First-principles data

[rev-vdW-DF2] reaction Rh(hfac)(CO)2* → Rh(hfac)(CO)* + CO* on Rh(211) precovered with 5.6 NH per nm², 1.78 nm² cell, hfac: hexafluoroacetylacetonate: Rh-C distance in the transition state (breaking bond) = 2.67 Å, magnitude of the transition state's imaginary frequency (rigid slab) = 120 cm-1, net Bader charge on the adsorbate in the transition state = -0.73 e, zero-point correction to the forward barrier = 0.04 eV